Calculated properties

[PBEsol on HSE06 geometries] monoclinic ZrO2, v_{O}-Al_{Zr} pair, charge +2, spin 1/2, on the O site with 3 Zr at a mean 2.09 Å, about C1 symmetry, nucleus: Zr with 7 O at 2.04 to 2.30 Å, 4.35 Å from the atom with the most spin: quadrupolar coupling constant of ⁹¹Zr = -25.4 MHz, atomic spin population (Voronoi partitioning) = 0.006 electrons
[PBEsol on HSE06 geometries] HfZrO4 in Pc, Y on Hf's site, polar orthorhombic phase, Hf and Zr in alternate (001) planes, charge 0, spin 1/2, about C1 symmetry, nucleus: Zr with 7 O at 2.05 to 2.23 Å, 3.16 Å from the atom with the most spin (remark: a lower, rearranged state exists; the defect's images may have set the spin's place): quadrupolar coupling constant of ⁹¹Zr = 17.2 MHz, atomic spin population (Voronoi partitioning) = -0.005 electrons